Computed values

With r²SCAN, we obtain for cubic CoBe4Ga in F-43m a r2SCAN-calculated gap in the absence of spin-orbit effects of 0.06 eV.

Calculations on rhombohedral KLaTeSe in R3m with r²SCAN yield a r2SCAN-calculated gap in the absence of spin-orbit effects of 2.08 eV.

Calculations on CaPb2SnS4 in P2/m with r²SCAN yield a r2SCAN-calculated gap in the absence of spin-orbit effects of 0.27 eV.

With r²SCAN, we obtain for rhombohedral Cs2K2CdAs2 in R-3m a r2SCAN-calculated gap in the absence of spin-orbit effects of 0.93 eV.